Compound; System; Functional; Remark; Log10 of the net rate per site in s⁻¹, ignoring competing reactions (150 °C); Log10 of the net rate per site in s⁻¹, ignoring competing reactions (250 °C); Log10 of the net rate per site in s⁻¹, ignoring competing reactions (350 °C); Log10 of the net rate per site in s⁻¹, ignoring competing reactions (450 °C)
chlorinated monoclinic HfO2(-111) surface with 2.3 terminal and 6.9 bridging Cl atoms per nm²; reaction Ru(dmbd)(CO)3 → Ru(dmbd)(CO)2* + CO (Ru(dmbd)(CO)3 = tricarbonyl(2,3-dimethylbutadiene)ruthenium), at a gas pressure of 10 Pa, in a 1.31 nm² simulation cell; transition-state theory on rev-vdW-DF2//r²SCAN+rVV10; "this method missed its lab check on sticking probabilities; includes the strain of a crowded layer"; -14.9; -12.1; -10.2; -8.7